DFT results

Task: estimate the RPBE//r²SCAN+rVV10 result for the etch step (*Ge)3GeH + H2O(g) + NH3(g) → (*Ge)3Ge(OH) + H2(g) + NH3(g) (H2O replacing H, with NH3 as the proton's relay) on H-terminated Ge(111) (one H per surface Ge atom) (1.25 nm² surface cell) (remark: r2SCAN+rVV10 missed its lab check on barriers).
Answer: activation barrier (from the adsorbed state) 1.48 eV, transition-state energy (relative to the separated reactants) 1.47 eV and reverse barrier (from the adsorbed products) 1.37 eV

Q: What does rev-vdW-DF2 give for an ordered monolayer of the aminosilane C14H16F17NSi (O-H* + R-SiMe2(NMe2) → O-SiMe2R* + HNMe2, R = 1H,1H,2H,2H-perfluorodecyl) on α-quartz SiO2(0001) with 9.7 geminal silanols per nm² (2.44 molecules per nm², 2 per cell)?
A: The number of gauche bonds in the tails is 0 per cell, the mean number of bonds to the surface is 1 per molecule and the mean bond length from the molecule's Si to the surface's O is 1.70 Å.

Q: What does ωB97X-D3(BJ) give for the transition state of the gas-phase reaction Al(CH3)3 + SiH(NH2)3 → AlH(CH3)2 + Si(CH3)(NH2)3 (singlet path; second reactant: a molecular model of a hydride on nitride; surface modeled: silicon nitride) (remark: another of the model's groups binds in the highest saddle, which may lie too low)?
A: The Si-C distance (forming bond) is 1.95 Å and the Si-C Mayer bond order (forming bond) is 0.97.

Q: What does r²SCAN+rVV10 give for a full inhibitor layer of pyrrole (bound by pyrrole + OH* → C4H4N* + H2O) on OH-terminated amorphous HfO2 (6.7 OH nm⁻²) (supercell area 1.19 nm², surface density 3.3 molecules per nm²) (remark: one patch of a glass that a learned potential made; the full layer is unfavourable at 200 °C and 100 Pa)?
A: The mean length of the C-Hf bonds to the surface is 2.54 Å, the mean length of the N-Hf bonds to the surface is 2.19 Å, the mean Bader charge of a molecule's largest adsorbed fragment is -0.67 e and the change in the cell's dipole moment from the uninhibited surface (positive if its positive end points outward) is -0.53 e Å.

Task: estimate the RPBE-D3//r²SCAN+rVV10 result for F2 adsorbed on the clean, buckled-dimer Si(100)-p(2×2) surface (coverage 0.85 per nm², reacted: split into 2 × F (on Si), 1 F-F bond opened) (remark: the same calculation in r2SCAN+rVV10 missed its lab check).
Answer: reactive adsorption energy from the gas (negative if exothermic) -8.82 eV

Task: estimate the LAK on r²SCAN geometries result for an O atom (bonded to 1 In, 1 Ga and 1 Zn; 3.42 Å from the defect) at interstitial H (charge -1; as H on metal; nearest metals Ga at 1.6 Å, In at 2.6 Å, Zn at 2.7 Å, In at 3.4 Å and Ga at 3.6 Å) in amorphous InGaZnO4 of low density (4.75 g/cm³) (remark: such values missed their lab check; a learned potential made the glass; usually not the lowest form at this charge).
Answer: quadrupole coupling C_Q of ¹⁷O 4.13 MHz

Q: What does r²SCAN+SOC + Boltzmann transport with a constant mean free path give for InLa3C (Pm-3m, #221) (r2SCAN lattice parameters and atomic positions) (remark: not checked against measurements)?
A: The transverse orbital magnetoresistance Δρ/ρ (averaged over three axes, with field times mean free path at 100 T nm) is 4.5 %, the transverse orbital magnetoresistance Δρ/ρ (averaged over three axes, with field times mean free path at 1000 T nm) is 99 %, the longitudinal orbital magnetoresistance Δρ/ρ (averaged over three axes, with field times mean free path at 100 T nm) is 2.2 % and the longitudinal orbital magnetoresistance Δρ/ρ (averaged over three axes, with field times mean free path at 1000 T nm) is 21 %.

Q: What does r2SCAN meta-GGA give for silver (Ag) (Fm-3m, #225) (under (110)[1-10] shear, all other stress components relaxed) (remark: not checked against measurements; so low a stress is rough, and there may be a later peak)?
A: The engineering shear strain at the peak stress is 14 %.

Q: What does r2SCAN meta-GGA give for C on O's site next to Ge on In's site in bixbyite In2O3 (Ia-3) (charge +3, on the In site with 6 O at 2.13 to 2.23 Å, atom: C with 2 O at 1.29 to 1.30 Å and 1 Ge at 1.96 Å, part of the defect)?
A: The Bader charge of C (ground state) is 1.27 e.

Q: What does rev-vdW-DF2 give for Ni(iPr-amd) adsorbed on Ni-terminated δ-Ni2Si(100) (axes b < a < c) (iPr-amd: N,N'-diisopropylacetamidinate)?
A: The longest C-N bond length within the adsorbate is 1.51 Å.

Q: What does optB88-vdW//rev-vdW-DF2 give for TaF5 adsorbed on Si-terminated TaSi2(10-12) (remark: the same calculation in rev-vdW-DF2 missed its lab check on binding energies)?
A: The harmonic free energy of adsorption at 10 Pa (200 °C) is 0.38 eV, the harmonic free energy of adsorption at 10 Pa (300 °C) is 0.62 eV and the harmonic free energy of adsorption at 10 Pa (400 °C) is 0.86 eV.

Q: What does r²SCAN-D4//ωB97X-D3(BJ) give for gaseous Ta(NtBu)H2 (name: (tert-butylimido)dihydridotantalum) (remark: not checked against measurements; a ground state's spin is unsure)?
A: The adiabatic electron affinity is 0.84 eV and the anion vertical detachment energy is 1.20 eV.

Task: estimate the DFT (PBEsol) result for ZnPd5P (P4/mmm, #123) (remark: not checked against measurements).
Answer: Fermi surface area summed over both spins 21.2 Å⁻², mean Fermi velocity 6.13 ×10⁵ m/s and density of states at the Fermi level 0.357 states/(eV atom)

Task: estimate the optB88-vdW//rev-vdW-DF2 result for the reaction AlH(Me-amd)* → AlH* + Me-amd* on Al-terminated RuAl(100) (Me-amd: N,N'-dimethylacetamidinate) (remark: the same calculation in rev-vdW-DF2 missed its lab check).
Answer: activation barrier from the adsorbed reactant 0.12 eV

Task: estimate the r²SCAN+rVV10 result for a free-standing (111) slab of polar orthorhombic (Pca21) ZrO2 with 8 cation layers (polar c axis, 4 O replaced with F (2 F per O) on each face of a 46 Å² surface cell) (remark: not checked against measurements).
Answer: spacing between cation layers 1 and 2 (counted from the polarization's positive face) 3.166 Å, spacing between cation layers 2 and 3 (counted from the polarization's positive face) 2.972 Å, spacing between cation layers 3 and 4 (counted from the polarization's positive face) 2.982 Å, spacing between cation layers 4 and 5 (counted from the polarization's positive face) 2.989 Å, spacing between cation layers 5 and 6 (counted from the polarization's positive face) 2.988 Å and spacing between cation layers 6 and 7 (counted from the polarization's positive face) 2.988 Å

Q: What does DD-RSH-CAM give for an aluminum interstitial defect in zinc-blende gallium phosphide?
A: The distance from the Al atom to its nearest neighbour, P (charge +3) is 2.35 Å and the distance from the Al atom to its nearest neighbour, P (charge -1) is 2.30 Å.

Q: What does r2SCAN meta-GGA give for interstitial oxygen at an asymmetric 22° grain boundary in hexagonal close-packed ruthenium, boundary planes (10 -9 -1 7)/(5 -11 6 7) (site at rank 100 of 136 in descending stability according to a machine-learned interatomic potential, solute atoms per area 0.84 nm⁻²)?
A: The shortest O-Ru distance is 1.92 Å, the Bader charge of the O solute is -0.98 e and the Voronoi volume of the O solute is 10.0 Å³.

Task: estimate the transition-state theory on r²SCAN-D4//PBE0-D3(BJ) result for the gas-phase reaction RuCp2 + H2O → RuCp(OH) + CpH (remark: not checked against measurements; the saddle lies below the separated products; the barrier from the reactants' complex may be much higher).
Answer: log10 of the rate per molecule in s⁻¹ under 100 Pa of the co-reactant (200 °C) -18.1, log10 of the rate per molecule in s⁻¹ under 100 Pa of the co-reactant (300 °C) -13.2 and log10 of the rate per molecule in s⁻¹ under 100 Pa of the co-reactant (400 °C) -10.2

Q: What does r2SCAN meta-GGA give for Co dissolved in molybdenum phosphide (MoP) (P-6m2, #187) (chemical potentials bounded by the elemental phases or spontaneous vacancy formation, competing compounds not considered) (remark: this method missed its lab check; this route is in doubt)?
A: The equilibrium activation energy of diffusion by P vacancies, from its most stable site (Mo-rich) is 3.81 eV and the equilibrium activation energy of diffusion by P vacancies, from its most stable site (P-rich) is 8.05 eV.

Task: estimate the r²SCAN+rVV10//rev-vdW-DF2 result for MoBr4 on I-precovered Mo(110) (5.3 I/nm²) (surface cell area 1.12 nm²) (remark: the same calculation in rev-vdW-DF2 missed its lab check on clean surfaces; the layer rearranges into a higher form than its reference, and a lower one may exist; an adsorbed state may be short-lived; it may split as it lands).
Answer: change in adsorption energy from the clean surface (positive if weaker) 3.35 eV

Q: What does DFT (PBEsol) give for the Σ31 (651)[-111] symmetric tilt grain boundary in CsCl-type IrAl (remark: not checked against measurements)?
A: The work of separation is 3.26 J/m².

Task: estimate the r²SCAN ΔSCF result for an In atom (with a share of the trapped electrons; neighbours O at 2.08, 2.20, 2.34 and 2.37 Å; nearest metal In at 2.94 Å; 1.63 Å from the defect) at an O vacancy (charge 0; the missing O was bonded to 3 In; nearest metals In at 1.6 Å, In at 2.0 Å, In at 2.2 Å, Ga at 3.0 Å and Zn at 3.2 Å) in amorphous In-Ga-Zn-O (In:Ga:Zn = 4:2:3) (remark: not checked against measurements; a learned potential made the glass).
Answer: core-level In 3d binding-energy shift (relative to its element's mean in the defect-free film) -0.40 eV

Q: What does transition-state theory on optB88-vdW//r²SCAN+rVV10 give for the reaction HfCpCl3 → Hf(C5H5)Cl2* + Cl* (HfCpCl3 = trichloro(cyclopentadienyl)hafnium) at a full inhibitor layer of acetylacetone (enol) (bound by Hacac → C5H7O2* + ½ H2; 2.7 per nm²), less one molecule per cell, on clean (111) surface of copper (1.48 nm² supercell, gas pressure 10 Pa) (remark: not checked against measurements; the inhibitors move aside, over an unknown barrier; with estimated vibrations)?
A: The Arrhenius activation energy of the reaction from the adsorbed state (250 °C) is 0.14 eV, the log10 of the rate constant of the reaction from the adsorbed state in s⁻¹ (250 °C) is 11.7, the log10 of the reverse rate constant in s⁻¹ (250 °C) is 11.1 and the log10 of the forward rate per site in s⁻¹, ignoring the reverse reaction (250 °C) is 4.1.

Task: estimate the HSE06 + Boltzmann transport with a constant mean free path result for IrBaP (P2_13, #198) (r2SCAN lattice parameters and atomic positions) (remark: the same calculation in r2SCAN missed its lab check).
Answer: ordinary weak-field Hall coefficient at 295 K (negative if electron-like) 10.1 ×10⁻¹⁰ m³/C